Relaxed structures from a DFT study of these cases:
- the reaction Hf* + en(g) → Hf(en)* (en = ethylenediamine) at a top Hf atom (originally bonded to 6 F; already out on the surface, 6.3 Å from its lattice site) on fluorinated monoclinic HfO2(-111), with 18.3 F per nm²
- the reaction Hf(en)* + 4 F* → Hf vacancy + HfF4(en)(g) (en = ethylenediamine) at a top Hf atom (originally bonded to 6 F; already out on the surface, 6.3 Å from its lattice site) on fluorinated monoclinic HfO2(-111), with 18.3 F per nm²
- the reaction Hf* + 4 F* → Hf vacancy + HfF4(g) at a top Hf atom (originally bonded to 6 F; already out on the surface, 6.3 Å from its lattice site) on fluorinated monoclinic HfO2(-111), with 18.3 F per nm²
- the reaction Hf* + 4 F* + en(g) → Hf vacancy + HfF4(en)(g) (en = ethylenediamine) at a top Hf atom (originally bonded to 6 F; already out on the surface, 6.3 Å from its lattice site) on fluorinated monoclinic HfO2(-111), with 18.3 F per nm²
- a top Hf atom (originally bonded to 6 F; already out on the surface, 6.3 Å from its lattice site) carrying 1 en (en = ethylenediamine) on fluorinated monoclinic HfO2(-111), with 18.3 F per nm²

They can include metastable forms and reference structures, such as a clean host or a free molecule. Learned potentials proposed many of the starting structures, and made any amorphous part.

A slab (C2F48H8Hf36N2O48), relaxed in r2SCAN+rVV10 with the first 48 atoms held:
144
Lattice="11.8704 0 0 -4.9449 11.0328 0 0 0 30" pbc="T T F"
F 9.338 1.95 6.002
F 3.736 5.632 6
F -1.868 9.308 6
F 6.496 1.331 6.55
F 0.893 5.012 6.549
F 7.156 8.689 6.55
F 2.478 2.904 6.79
F 8.741 6.584 6.793
F 3.136 10.257 6.793
F -0.059 2.375 6.91
F 6.208 6.051 6.912
F 0.603 9.726 6.913
F 7.902 3.656 7.112
F 2.297 7.333 7.113
F -3.308 11.009 7.113
F 10.588 0.273 7.436
F 4.982 3.952 7.436
F -0.624 7.63 7.437
O 4.238 0.622 7.831
Hf 9.644 2.478 7.787
O -1.368 4.301 7.831
Hf 4.039 6.155 7.787
O 4.898 7.978 7.832
Hf -1.566 9.832 7.787
Hf 6.326 0.195 8.047
Hf 0.721 3.875 8.045
Hf 6.986 7.552 8.046
Hf 3.796 2.488 8.232
Hf -1.809 6.166 8.234
Hf 4.457 9.844 8.233
F 8.348 0.873 8.5
F 2.743 4.551 8.499
F -2.862 8.229 8.502
Hf 0.484 0.349 8.714
Hf 6.749 4.027 8.713
Hf 1.143 7.705 8.713
F 1.806 2.053 8.871
O 5.873 2.157 8.941
F 8.072 5.729 8.873
O 0.267 5.835 8.941
F 2.467 9.407 8.875
O 6.533 9.512 8.942
O -0.677 2.062 9.205
O 5.588 5.74 9.205
O -0.017 9.419 9.206
O 8.494 3.226 9.455
O 2.889 6.904 9.455
O -2.716 10.583 9.456
O 3.789 2.912 10.186
O -1.791 6.568 10.183
O 4.488 10.305 10.153
O 6.592 0.197 10.468
O 1.013 3.874 10.535
O 7.266 7.554 10.487
O 0.208 0.259 10.802
O 6.478 3.95 10.813
O 0.882 7.61 10.824
Hf 5.469 2 11.105
Hf -0.096 5.659 11.145
Hf 6.159 9.313 11.069
O 4.849 7.777 11.205
O 4.204 0.417 11.254
Hf -0.261 2.309 11.267
O -1.38 4.086 11.297
Hf 5.966 5.997 11.295
Hf 0.361 9.672 11.287
Hf 8.544 3.509 11.519
Hf 2.927 7.133 11.503
O -1.578 9.049 11.541
Hf -2.678 10.865 11.494
O 9.669 1.691 11.631
O 4.021 5.357 11.554
Hf 8.352 0.13 11.674
Hf -2.82 7.452 11.741
Hf 2.772 3.761 11.826
O 8.007 5.543 12.011
O 2.427 9.231 11.988
O 1.744 1.835 12.056
O 7.232 1.913 12.264
O -3.959 9.266 12.291
O 1.644 5.593 12.387
O 5.048 10.135 12.6
O 4.469 2.823 12.692
O -1.134 6.553 12.678
F -0.175 2.666 13.341
O 5.959 6.367 13.344
O 0.435 9.96 13.357
O 8.714 3.675 13.606
O 3.272 7.413 13.6
O -2.28 10.96 13.596
O 8.049 0.05 13.866
O -3.249 7.334 13.871
O 0.147 0.098 14.043
O 2.386 3.617 13.965
Hf 7.637 5.389 14.105
Hf 2.18 9.166 14.059
Hf 1.437 1.662 14.274
Hf 7.696 2.119 14.431
F 0.838 7.484 14.38
F 6.204 8.734 14.433
Hf -3.546 9.385 14.406
O 6.433 3.761 14.494
Hf 5.192 10.738 14.499
F 5.656 1.297 14.634
F -0.018 5.179 14.597
Hf 2.018 5.603 14.695
Hf -1.284 6.855 14.748
F 9.762 1.63 14.848
Hf 4.497 3.33 14.774
O 4.084 5.26 14.907
O -1.571 8.872 14.925
Hf 4.859 7.091 15.031
Hf -0.678 10.665 15.033
F 3.327 1.616 15.259
F 3.948 9.208 15.269
F 9.219 5.501 15.472
F 6.592 6.141 15.742
F 1.21 9.834 15.71
F 0.634 2.186 15.932
F -3.089 10.825 15.863
F 2.889 7.111 15.966
F 7.864 8.537 16.25
F 7.67 1.927 16.323
F 1.805 4.765 16.376
F 5.874 10.442 16.413
F -0.609 6.93 16.548
F 4.774 3.115 16.651
F 5.363 7.937 16.876
F -0.739 10.744 16.957
H 0.303 0.958 17.551
H -2.26 9.521 17.779
Hf 6.756 9.162 17.961
H 2.445 0.915 18.1
N 0.437 0.388 18.386
N -2.869 9.328 18.577
C 1.793 0.648 18.931
H -2.59 8.423 18.945
H -0.278 0.683 19.046
F 7.048 7.593 19
F 5.38 9.758 19.139
H 1.792 1.476 19.64
C -2.651 10.403 19.57
H -1.597 10.492 19.842
H -3.224 10.157 20.469

A slab (C2F48H8Hf36N2O48), relaxed in r2SCAN+rVV10 with the first 48 atoms held:
144
Lattice="11.8704 0 0 -4.9449 11.0328 0 0 0 30" pbc="T T F"
F 9.338 1.95 6.002
F 3.736 5.632 6
F -1.868 9.308 6
F 6.496 1.331 6.55
F 0.893 5.012 6.549
F 7.156 8.689 6.55
F 2.478 2.904 6.79
F 8.741 6.584 6.793
F 3.136 10.257 6.793
F -0.059 2.375 6.91
F 6.208 6.051 6.912
F 0.603 9.726 6.913
F 7.902 3.656 7.112
F 2.297 7.333 7.113
F -3.308 11.009 7.113
F 10.588 0.273 7.436
F 4.982 3.952 7.436
F -0.624 7.63 7.437
O 4.238 0.622 7.831
Hf 9.644 2.478 7.787
O -1.368 4.301 7.831
Hf 4.039 6.155 7.787
O 4.898 7.978 7.832
Hf -1.566 9.832 7.787
Hf 6.326 0.195 8.047
Hf 0.721 3.875 8.045
Hf 6.986 7.552 8.046
Hf 3.796 2.488 8.232
Hf -1.809 6.166 8.234
Hf 4.457 9.844 8.233
F 8.348 0.873 8.5
F 2.743 4.551 8.499
F -2.862 8.229 8.502
Hf 0.484 0.349 8.714
Hf 6.749 4.027 8.713
Hf 1.143 7.705 8.713
F 1.806 2.053 8.871
O 5.873 2.157 8.941
F 8.072 5.729 8.873
O 0.267 5.835 8.941
F 2.467 9.407 8.875
O 6.533 9.512 8.942
O -0.677 2.062 9.205
O 5.588 5.74 9.205
O -0.017 9.419 9.206
O 8.494 3.226 9.455
O 2.889 6.904 9.455
O -2.716 10.583 9.456
O 3.789 2.902 10.181
O -1.807 6.57 10.176
O 4.481 10.285 10.164
O 6.596 0.202 10.461
O 0.974 3.838 10.473
O 7.274 7.548 10.489
O 0.214 0.257 10.808
O 6.483 3.935 10.809
O 0.864 7.624 10.812
Hf 5.49 1.974 11.054
Hf -0.097 5.649 11.096
Hf 6.166 9.312 11.085
O 4.878 7.765 11.236
O 4.207 0.431 11.277
Hf -0.282 2.29 11.258
O -1.38 4.076 11.348
Hf 5.963 5.983 11.299
Hf 0.363 9.668 11.308
Hf 8.535 3.501 11.526
O 4.026 5.343 11.522
Hf 2.921 7.126 11.51
Hf -2.676 10.848 11.519
O 9.635 1.691 11.595
O -1.577 9.046 11.555
Hf 8.353 0.11 11.7
Hf -2.857 7.465 11.737
Hf 2.705 3.808 11.766
O 8.01 5.535 12.031
O 2.424 9.22 11.979
O 1.749 1.843 12.056
O 1.645 5.582 12.218
O 7.202 1.9 12.295
O -3.961 9.27 12.321
O 4.494 2.922 12.648
O -1.16 6.541 12.634
O 5.103 10.193 12.614
F -0.237 2.45 13.353
O 5.918 6.181 13.375
O 0.449 9.986 13.366
O 8.652 3.638 13.635
O 3.375 7.436 13.556
O -2.235 10.995 13.638
O 8.04 0.01 13.878
O 2.347 3.642 13.921
O -3.231 7.296 13.872
Hf 7.645 5.377 14.15
F 0.861 7.403 14.051
Hf 2.177 9.092 14.064
Hf 1.471 1.626 14.263
F -0.015 4.957 14.295
O -4.729 11.03 14.303
F 6.157 8.647 14.426
Hf 7.68 2.055 14.457
Hf 4.482 3.317 14.543
F 5.601 1.32 14.58
Hf -1.184 6.788 14.606
Hf -3.514 9.302 14.57
Hf 5.201 10.665 14.56
O 6.425 3.712 14.729
F 9.738 1.575 14.89
Hf 4.8 7.017 15.03
O -1.47 8.741 14.996
O 3.992 5.161 15.115
Hf 1.832 5.444 15.053
Hf -0.662 10.608 15.109
F 3.899 9.172 15.274
F 3.359 1.822 15.371
F 9.348 5.497 15.458
F 6.633 6.162 15.744
F 1.136 9.59 15.722
F 0.698 2.177 15.916
F 2.695 7.109 15.896
F -2.694 10.74 15.953
F 0.141 6.449 16.134
F 7.841 8.627 16.28
F 7.642 1.738 16.355
F 5.651 10.38 16.518
F 1.837 4.436 16.624
F 4.628 0.189 16.881
F 5.095 7.735 16.859
H 10.955 1.763 17.494
H -4.097 10.787 17.783
H 8.88 0.876 18.006
F 3.451 9.21 18.198
C 10.739 1.598 18.55
Hf 5.358 9.372 18.463
N 9.629 0.632 18.649
N -4.586 10.702 18.673
F 6.611 7.976 18.9
H 10.49 2.567 18.992
H 0.942 1.681 19.127
C 0.086 1.012 19.238
H -3.965 10.177 19.283
H 9.227 0.642 19.582
H -0.115 0.877 20.302
F 5.159 9.66 20.351

A slab (C2F48H8Hf36N2O48), relaxed in r2SCAN+rVV10 with the first 48 atoms held:
144
Lattice="11.8704 0 0 -4.9449 11.0328 0 0 0 30" pbc="T T F"
F 9.338 1.95 6.002
F 3.736 5.632 6
F -1.868 9.308 6
F 6.496 1.331 6.55
F 0.893 5.012 6.549
F 7.156 8.689 6.55
F 2.478 2.904 6.79
F 8.741 6.584 6.793
F 3.136 10.257 6.793
F -0.059 2.375 6.91
F 6.208 6.051 6.912
F 0.603 9.726 6.913
F 7.902 3.656 7.112
F 2.297 7.333 7.113
F -3.308 11.009 7.113
F 10.588 0.273 7.436
F 4.982 3.952 7.436
F -0.624 7.63 7.437
O 4.238 0.622 7.831
Hf 9.644 2.478 7.787
O -1.368 4.301 7.831
Hf 4.039 6.155 7.787
O 4.898 7.978 7.832
Hf -1.566 9.832 7.787
Hf 6.326 0.195 8.047
Hf 0.721 3.875 8.045
Hf 6.986 7.552 8.046
Hf 3.796 2.488 8.232
Hf -1.809 6.166 8.234
Hf 4.457 9.844 8.233
F 8.348 0.873 8.5
F 2.743 4.551 8.499
F -2.862 8.229 8.502
Hf 0.484 0.349 8.714
Hf 6.749 4.027 8.713
Hf 1.143 7.705 8.713
F 1.806 2.053 8.871
O 5.873 2.157 8.941
F 8.072 5.729 8.873
O 0.267 5.835 8.941
F 2.467 9.407 8.875
O 6.533 9.512 8.942
O -0.677 2.062 9.205
O 5.588 5.74 9.205
O -0.017 9.419 9.206
O 8.494 3.226 9.455
O 2.889 6.904 9.455
O -2.716 10.583 9.456
O 3.787 2.895 10.179
O -1.811 6.577 10.172
O 4.48 10.28 10.174
O 6.598 0.197 10.466
O 0.969 3.808 10.467
O 7.284 7.562 10.507
O 0.227 0.263 10.809
O 6.486 3.932 10.808
O 0.855 7.637 10.808
Hf 5.501 1.967 11.049
Hf -0.095 5.64 11.08
Hf 6.153 9.32 11.101
Hf -0.296 2.291 11.25
O 4.888 7.764 11.235
O 4.199 0.432 11.276
O -1.387 4.071 11.331
Hf 5.966 5.984 11.302
Hf 0.368 9.67 11.314
Hf 8.531 3.494 11.529
O 4.039 5.345 11.517
Hf 2.915 7.13 11.516
Hf -2.668 10.841 11.509
O 9.63 1.689 11.58
O -1.583 9.044 11.57
Hf 8.36 0.101 11.727
Hf -2.857 7.459 11.741
Hf 2.724 3.83 11.761
O 8.002 5.536 12.036
O 2.414 9.223 11.985
O 1.741 1.835 12.111
O 1.655 5.586 12.119
O 7.208 1.889 12.302
O -3.967 9.289 12.358
O 4.516 2.909 12.624
O -1.178 6.5 12.627
O 5.126 10.214 12.643
F -0.266 2.468 13.355
O 5.885 6.119 13.392
O 0.443 10.029 13.369
O 3.422 7.476 13.538
O 8.686 3.632 13.634
O -2.276 10.972 13.652
O 2.43 3.654 13.893
O -3.23 7.306 13.875
O 3.102 11.026 13.906
F 0.791 7.501 14.01
Hf 7.666 5.367 14.149
Hf 2.163 9.062 14.071
Hf 1.451 1.663 14.204
F 0.1 4.989 14.28
O 0.203 0.062 14.413
F 6.143 8.635 14.425
Hf 7.714 2.046 14.472
Hf 4.524 3.259 14.526
Hf -3.527 9.321 14.535
F 5.601 1.315 14.621
Hf -1.116 6.773 14.584
Hf 5.169 10.611 14.639
O 6.449 3.704 14.686
F 9.746 1.542 14.933
Hf 4.74 6.903 15.026
O -1.492 8.719 15.019
Hf -0.673 10.589 15.113
F 3.337 1.772 15.343
O 3.978 5.03 15.296
F 3.821 9.134 15.347
F 9.395 5.498 15.438
Hf 1.79 5.038 15.498
F 0.937 2.899 15.716
F 6.656 6.133 15.733
F 1.112 9.565 15.735
F 2.59 6.929 15.819
F -2.694 10.659 15.981
F 0.135 6.307 16.202
F 7.735 8.614 16.309
F 7.588 1.797 16.354
F 5.686 10.255 16.53
F 5.133 7.687 16.803
F 4.584 0.119 16.914
F 2.046 4.534 17.281
H -2.477 9.577 17.979
Hf 6.561 8.967 18.194
H -2.59 7.994 18.429
F -4.716 10.81 18.515
F 6.973 7.101 18.617
N -2.922 8.934 18.627
F 4.818 9.175 18.982
C -2.602 9.315 20.012
H -2.721 10.397 20.081
H -1.575 9.065 20.291
N 6.922 9.004 20.5
H 8.36 7.542 20.816
H 6.704 9.959 20.768
H 6.218 8.4 20.909
C -3.591 8.625 20.927
H -3.397 8.881 21.972
